We ran r2SCAN+U on LaFeTeO6 (space group P312, trigonal) and found that its bulk elastic modulus is 141 GPa.
When magnetoplumbite-type strontium hexagallate is calculated with r²SCAN, the bulk elastic modulus is 197 GPa.
When tetragonal silicon disulfide (space group I-42d, tetragonal) is calculated with r²SCAN, the bulk elastic modulus is 30 GPa.
When Y4BeS2 (space group Cmcm) is calculated with r²SCAN, the bulk elastic modulus is 76 GPa.
We ran r²SCAN on ordered In0.5Al0.5N (space group P3m1, trigonal) and found that its bulk elastic modulus is 168 GPa.
We ran r²SCAN on Mn3Cu3Ga2 (space group R3m) and found that its bulk elastic modulus is 114 GPa.
When Ba2Ca2(PO4)2(SeO3) (space group P2_1/c, monoclinic) is calculated with r²SCAN, the bulk elastic modulus is 39 GPa.
We ran r²SCAN on CdZn4Se4S (space group Imm2, orthorhombic) and found that its bulk elastic modulus is 64 GPa.
When C15 CaNi2 is calculated with r²SCAN, the bulk elastic modulus is 101 GPa.
We ran r2SCAN+rVV10 on Ga2GeS (space group I-42d) and found that its bulk elastic modulus is 67 GPa.
When barium uranate (space group Pbcm, orthorhombic) is calculated with r²SCAN, the bulk elastic modulus is 100 GPa.
When MnAl5 (space group P-62m, hexagonal) is calculated with r²SCAN, the bulk elastic modulus is 78 GPa.
We ran r²SCAN on Fe2Rh2Ga (space group R-3m) and found that its bulk elastic modulus is 192 GPa.
When chalcopyrite lithium aluminum telluride is calculated with r2SCAN+rVV10, the bulk elastic modulus is 32 GPa.
We ran r²SCAN on Cu2SnTeS2 (space group Imm2) and found that its bulk elastic modulus is 64 GPa.
When γ-iron disilicide is calculated with r²SCAN, the bulk elastic modulus is 150 GPa. As measured, FeSi2 (Cmce) has a bulk modulus of 243.5 GPa.